Calculated properties

When a neutral C monovacancy in 2H-SiC (48-atom simulation cell, C-rich chemical potentials) is calculated with PBEsol, the energy of formation is 4.89 eV.
We ran r2SCAN on the neutral N self-interstitial in GaN (36-atom simulation cell, N-rich chemical potentials) (remark: doubtful: it includes the strain energy of another functional's geometry) and found that its energy of formation is 4.90 eV.
When neutral antisite Li on the Ta sublattice (site 1 of 2) in Ta2LiKO6 in R3 (30-atom host supercell, chemical potentials taken from the elemental phases) is calculated with PBEsol, the energy of formation is 11.95 eV.
We ran PBEsol on a neutral Cu-on-In antisite in chalcopyrite CuInSe2 in I-42d (32-atom cell, from the pure elements) and found that its energy of formation is 1.13 eV.
When a neutral Al monovacancy (next to 6 Al and 8 Ru) in Al3Ru2 in I4/mmm (45-atom simulation cell, Ru-rich chemical potentials) is calculated with r2SCAN, the energy of formation is 3.35 eV.
We ran optB88-vdW on neutral antisite Se on the Te sublattice in TiSeTe in P-3m1 (24-atom supercell, +1% in-plane biaxial strain, (0001)-oriented in the ordered crystal's frame, pure-element reservoirs) (remark: doubtful: it includes the strain energy of another functional's geometry) and found that its energy of formation is -0.78 eV.
When a neutral N monovacancy in Ga2NAs in P3m1 (36-atom host supercell, chemical potentials taken from the elemental phases) is calculated with r2SCAN (remark: doubtful: it includes the strain energy of another functional's geometry), the energy of formation is 0.84 eV.
When a neutral Te monovacancy (site 3 of 4) in Zn3STe2 in P3m1 (36-atom host supercell, chemical potentials taken from the elemental phases) is calculated with PET-OMAD-S+D3(BJ) (machine-learned potential), the energy of formation is 2.66 eV.
When the neutral Ta self-interstitial in SnTaS2 in P6_3/mmc (32-atom host supercell, chemical potentials taken from the elemental phases) is calculated with r2SCAN (remark: doubtful: it includes the strain energy of another functional's geometry), the energy of formation is 1.24 eV.
We ran PBE+D3 on a neutral Sn vacancy in SnGe6C in P3m1 (32-atom cell, from the pure elements) (remark: doubtful: it includes the strain energy of another functional's geometry) and found that its energy of formation is 3.05 eV.
When neutral antisite As on the Hg sublattice in Zn4HgAs3 in P4/mmm (32-atom host supercell, chemical potentials taken from the elemental phases) is calculated with PBEsol, the energy of formation is 1.08 eV.
When neutral antisite Se on the Te sublattice (site 2 of 7) in W4SeTe7 in Pm (24-atom host supercell, chemical potentials taken from the elemental phases) is calculated with optB88-vdW (remark: doubtful: it includes the strain energy of another functional's geometry), the energy of formation is -0.78 eV.
We ran SevenNet-0 (machine-learned potential) on a neutral Sb-on-As antisite (site 1 of 2) in Ga4PAs2Sb in Pm (under -2.4% of biaxial strain in the (001) plane (on the ordered crystal's own axes), 32-atom cell, from the pure elements) and found that its energy of formation is 0.59 eV.
We ran PBEsol on neutral antisite Ag on the Cu sublattice (next to 2 Ag, 7 Al and 3 Cu) in Al5Cu4Ag in Cm (30-atom host supercell, chemical potentials taken from the elemental phases) and found that its energy of formation is 0.48 eV.
When a neutral Ca monovacancy in calcite CaCO3 (40-atom host supercell, chemical potentials taken from the elemental phases) is calculated with r²SCAN+rVV10 (remark: doubtful: it includes the strain energy of another functional's geometry), the energy of formation is 11.04 eV.
We ran PET-OMat-S (machine-learned potential) on a neutral Ga monovacancy (next to 2 As and 2 P) in Ga3P2As in I-4m2 (30-atom host supercell, chemical potentials taken from the elemental phases) and found that its energy of formation is 3.50 eV.
When a neutral Ge-on-C antisite in Si2CGe in R3m (28-atom cell, from the pure elements) is calculated with LDA, the energy of formation is -1.12 eV.
We ran optB86b-vdW on neutral F in an interstitial position in hexagonal WSi2 (27-atom simulation cell, W-rich chemical potentials) (remark: doubtful: it includes the strain energy of another functional's geometry) and found that its energy of formation is 2.72 eV.
When a neutral H monovacancy in CaCsH3 in R-3m (45-atom supercell, -1% in-plane biaxial strain, (111)-oriented in the ordered crystal's frame, pure-element reservoirs) is calculated with MACE-MPA-0 (machine-learned potential), the energy of formation is 0.59 eV.
When a neutral Ni vacancy in NiO in Fm-3m (32-atom cell, O-rich) is calculated with PBEsol, the energy of formation is -2.66 eV.
When a neutral Al monovacancy (site 2 of 2) in Al3BN4 in P-42m ((001) biaxial strain ε = +2.4%, 32-atom cell, relative to the pure elements) is calculated with PBEsol, the energy of formation is 7.68 eV.
When neutral antisite Co on the Ru sublattice in Al4NiCoRu2 in R-3m (32-atom host supercell, chemical potentials taken from the elemental phases) is calculated with PET-OMat-S (machine-learned potential), the energy of formation is 0.30 eV.
We ran PBEsol on a neutral Ca monovacancy in CuCaO2 in P4/mmm (32-atom host supercell, chemical potentials taken from the elemental phases) and found that its energy of formation is 7.21 eV.
When a neutral Si vacancy (site 4 of 6) in Si6C5Ge in P1 (24-atom cell, from the pure elements) is calculated with PBEsol, the energy of formation is 0.97 eV.